{"compound": "InAl3Sb2As2", "space_group": "Amm2", "method": "r²SCAN", "mass density [g/cm^3]": 4.468, "mean distance to the closest neighbouring atom [angstrom]": 2.563, "cell parameter a [angstrom]": 4.247, "b-axis length [angstrom]": 8.544, "unit cell dimension c [angstrom]": 12.07, "average Al-site bond length (4 nearest neighbors) [angstrom]": 2.584}
{"compound": "CsLaSe2", "space_group": "P-3m1", "method": "r²SCAN", "mass density [g/cm^3]": 4.846, "mean distance to the closest neighbouring atom [angstrom]": 3.208, "cell parameter a [angstrom]": 4.452, "unit cell dimension c [angstrom]": 8.578, "average La-site bond length (6 nearest neighbors) [angstrom]": 3.045}